Compound; Space group; Method; Remark; Result; lab value
L12 Au3Cu; -; DFT (PBE); -; computed E_g 0.00 eV; band gap = 0 eV (ordered L1_2, metallic, no gap)
HfK2Cl6; Fm-3m, no. 225; r2SCAN+rVV10; -; net magnetization 0.00 μ_B/atom; -
Ta3TiMg2O12(010); Cmm2, no. 35; r2SCAN meta-GGA; -; work function φ 8.02 eV; -
ilmenite-type MgNaCl3; -; r2SCAN+rVV10; -; E_form -2.19 eV/atom; -
Al2Ir2Ba; P4/nmm, no. 129; r2SCAN meta-GGA; -; volume per atom 20.6 Å3/atom; -
Au2Sr(010); Imma, no. 74; DFT (PBE); -; surface energy γ 0.72 J/m2; -
SiC: 4H-SiC with 1 B, 2 C and 1 O added, and 1 Si removed, in charge state −1, structure a36c40; -; r2SCAN meta-GGA; -; ΔE vs. initial structure -2.56 eV; -
CaBa3Te2S3; P6_3/mcm, no. 193; r2SCAN meta-GGA; -; "crystal density 4.71 g/cm³; energy above the lowest-energy combination of other phases 83 meV atom⁻¹; cohesive energy per atom 4.42 eV/atom; DOS at E_F 0.19 per eV per atom"; -
Cu Σ5(310) GB with Nb; -; DFT (PBE); -; "interface separation work (W_sep) 3.04 J/m2; ΔE_seg -1.40 eV per solute; grain-boundary embrittlement energy E_emb -0.862 eV per solute; segregation energy for the most loosely bound solute -1.40 eV"; -
PdCsSb; P4/nmm, no. 129; r2SCAN+rVV10; -; E_form -0.49 eV/atom; -
Th2KSi6; P-3m1, no. 164; DFT (PBE); -; net magnetization 0.00 μ_B/atom; -
NiCeBC; P4/nmm, no. 129; r2SCAN meta-GGA; -; E_form -0.50 eV/atom; -
Pd/Ir(111) slab with an applied strain of −1%; -; VASP (RPBE); -; "d-band center relative to the Fermi level -2.06 eV; minimum energy change for swapping with a second-layer atom 0.57 eV; deviation of OH above the scaling line 0.07 eV; ORR overpotential 0.666 V"; -
MoSe2, doped with 10^20.3 cm⁻³ Nb, grown at 700 °C with anion share 0.65; -; our DFT code (r2SCAN); an upper limit; log10 of the compensating charge concentration in cm⁻³ 12; -
LiVO4H2; Fdd2, no. 43; DD-r2SCANH; -; computed E_g 6.64 eV; -
ZnNi4Sb2; R3m, no. 160; r2SCAN meta-GGA; -; volume per atom 14.2 Å3/atom; -